Calculated properties

r2SCAN predicts that N on the B site adjacent to Mg substituting for B in hexagonal boron nitride (defect charge 0, point-group symmetry C1, measured lattice constants) has a bond length N-N (the shortest at the defect) of 1.320 Å and a net spin moment of 1 μB. transition-state theory with Eckart tunneling on ωB97M-V//ωB97X-D3(BJ) gives the gas-phase protolysis Rh(EtCp)(chd) + HCOOH → Rh(HCOO)(chd) + EtCpH (EtCpH: 1-ethylcyclopentadiene, chd: 1,3-cyclohexadiene) (remark: this method missed its lab check on rates) a log10 of the reaction probability per collision (100 °C, high-pressure limit) of -21.7, a log10 of the reaction probability per collision (200 °C, high-pressure limit) of -18.4, a log10 of the reaction probability per collision (300 °C, high-pressure limit) of -16.2 and a log10 of the reaction probability per collision (400 °C, high-pressure limit) of -14.6. a collision-limit estimate on ωB97M-V//PBE0-D3(BJ) predicts that the gas-phase reaction YCl2(OMe) → YCl2 + OMe (remark: not checked against measurements) has a log10 of an upper bound on the high-pressure rate constant in s⁻¹ (200 °C) of -36.1, a log10 of an upper bound on the high-pressure rate constant in s⁻¹ (300 °C) of -26.6 and a log10 of an upper bound on the high-pressure rate constant in s⁻¹ (400 °C) of -20.0. rev-vdW-DF2 gives O migration toward the surface in the N-terminated ε-phase TaN(10$\bar{1}$1) slab (most weakly bound atom of a 9.5 atoms/nm² O adlayer (8 per cell), the rest remaining adsorbed, from its most stable site at a depth of 2.15–4.3 Å to its most stable subsurface site within 2.15 Å of the surface) (remark: not checked against measurements; the layer reconstructs the surface, and other reconstructions may be lower; a whole plane shifted sideways, so it may depend on the slab's size; metastable, as a structure with a displaced host atom lies lower; the saddle leads to a state with a displaced host atom; not the effective barrier, as the route passes a lower minimum that would trap the atom) an energy of the saddle point relative to the starting site (without zero-point energy) of 1.28 eV. HSE06 on r2SCAN geometries predicts that an O atom (of a hydroxyl; neighbours Ga at 1.89 Å (which has 4 O), Ga at 1.99 Å (5 O); H at 0.980 Å; 0.98 Å from the defect) at interstitial H (charge -1; as a hydroxyl; nearest metals Ga at 2.4 Å, Ga at 2.4 Å, In at 2.8 Å, Ga at 2.9 Å and Ga at 3.0 Å) in amorphous In-Ga-Zn oxide (In:Ga:Zn = 1:2:1) (remark: such values missed their lab check; a learned potential made the glass; it may ionize in a larger cell; metals trap two of the electrons, and in HSE06 such forms are almost never as stable as charge +1; includes a lasting rearrangement of the glass) has a quadrupole coupling C_Q of ¹⁷O of 8.31 MHz and a field-gradient asymmetry η of 0.37. r2SCAN on HSE06 geometries gives Y substituting for Zr adjacent to C substituting for O in monoclinic zirconium dioxide (P2$_1$/c) (charge 0, spin 1/2, on the O site with 3 Zr at a mean 2.09 Å, about C1 symmetry, nucleus: O with 3 Zr at 2.07 to 2.10 Å, 2.77 Å from the atom with the most spin) (remark: in a test radical the isotropic part was over 25% off the all-electron value) an isotropic ¹⁷O hyperfine coupling a of -14.3 MHz and an axial ¹⁷O hyperfine coupling b (A∥ = a + 2b) of -4.55 MHz. r2SCAN+rVV10 predicts that the reaction O-H* + O-InCl2* → (O)2InCl* + HCl (later ligand exchange; following O-H* + InCl3 → O-InCl2* + HCl; the grafted In is bonded to one O and one OH of the surface) on amorphous SiO$_2$ surface with 4.1 OH groups per square nanometer (slab area 1.45 nm² per cell) (remark: one patch of a glass that a learned potential made; the saddle may be that of another motion; charges from the smooth valence density) has a Bader charge of the reacting O atom at the transition state of -1.48 e, a Bader charge of the reacting H atom at the transition state of 0.36 e, a Bader charge of the reacting In atom at the transition state of 1.88 e and a Bader charge of the reacting Cl atom at the transition state of -0.30 e. r2SCAN predicts that wurtzite Al0.75Sc0.25N with Mg on 2.08% of the cation sites and Zr on 2.08% of the cation sites (stress-free, one quasi-random Al34Sc12ZrMgN48 cell, uniform polarization reversal through the layered hexagonal structure) (remark: the same calculation in r2SCAN+rVV10 missed its lab check; real films switch at far lower fields) has an intrinsic coercive field from the path's steepest slope (forward) of 17.3 MV/cm and an intrinsic coercive field from the path's steepest slope (backward) of 16.3 MV/cm.